DD-PBE0 on HSE06 geometries predicts that a V_Si-S_Si pair in diamond cubic Si (charge +1, spin 1/2, about Cs symmetry, nucleus: Si with 3 Si at 2.36 to 2.48 Å, 3.66 Å from the atom with the most spin, mean of 2 alike) (remark: the isotropic part lacks core polarization) has an isotropic HFCC of ²⁹Si of -39.0 MHz and a ²⁹Si dipolar hyperfine coupling T (A∥ = a_iso + 2T) of -2.46 MHz.